First-principles data

With TASK, we obtain for TiMnCrO₆ (P312) (remark: not the ground state) a near-Fermi-level density of states (DOS, window half-width ≈ 0.2 eV) of 0.386 states/eV per atom, a spin polarization around the Fermi energy of 100 % and a largest on-site spin moment of 3.067 μ_B. Calculations on EuMg5 (F-43m) with MACE-MPA-0 (machine-learned potential) yield an enthalpy of formation of -0.02 eV per atom.